Calculated properties

Task: estimate the r²SCAN result for a pair made of a S substitutional on N and a S substitutional on N in AlN (in the q = 0 charge state) (remark: such values missed their lab check).
Answer: initial-state N 1s core-level binding energy shift relative to the pristine crystal for an atom 2.8 Å from the defect center 0.23 eV, initial-state N 1s core-level binding energy shift relative to the pristine crystal for an atom 2.9 Å from the defect center -0.59 eV, initial-state N 1s core-level binding energy shift relative to the pristine crystal for an atom 3.5 Å from the defect center -0.05 eV, initial-state N 1s BE shift vs. pristine bulk (one atom at 4.1 Å from the defect center, lower-valued of 2 distinct environments there) -0.09 eV, N 1s BE shift vs. defect-free bulk in the initial-state approximation (single atom 4.1 Å from the defect centre, higher-valued of 2 environments at this distance) 0.10 eV and initial-state N 1s core-level binding energy shift relative to the pristine crystal for an atom 4.3 Å from the defect center -0.68 eV

Q: What does RPBE//rev-vdW-DF2 give for the reaction NH3* + O* → NH2* + OH* on Al-terminated Ni2Al3(10-11)?
A: The activation barrier with respect to the separately adsorbed reactants is 0.37 eV.

Q: What does PBEsol give for the band of the antisymmetric deformation of CH3 bonded to Si (6 modes per cell) at the reacting site after the step S-H* + SiMe3(NMe2) → S-SiMe3* + HNMe2 on Ge(100)-2×1 saturated with one SH and one H per dimer (SH groups aligned on one side of the row) (1.3 nm² per periodic cell) (remark: not checked against measurements; the product may have lower forms; rough, from few k-points)?
A: The integrated IR absorption intensity per cell, summed over both in-plane polarisations is 45 km/mol.

Q: What does harmonic transition-state theory on r2SCAN+rVV10//rev-vdW-DF2 give for the reaction AlH3(N(CH3)3)* → AlH2(N(CH3)3)* + H* on Al/Ir-terminated IrAl(110) precovered with 9.8 F per nm² (slab cell with a surface area of 1.02 nm²) (remark: the same calculation in rev-vdW-DF2 missed its lab check on clean surfaces' barriers; the surface itself rearranges; a bond is so stretched that an adsorbate may be little more than its pieces; the layer rearranges into a lower form than its reference; it may split as it lands; the layer has a lower arrangement that the search missed; counts from the reactant's rearranged layer; the top may be too high, as its layer is in a higher form than the reactant's; the search may have missed a lower arrangement of the layer; may include a further rebuilding of the surface; may be too fast, as any rise to the separated fragments isn't counted)?
A: The log10(k1/s⁻¹), forward step, T = 200 °C is 6.9, the log10(k1/s⁻¹), forward step, T = 300 °C is 8.0 and the log10(k1/s⁻¹), forward step, T = 400 °C is 8.8.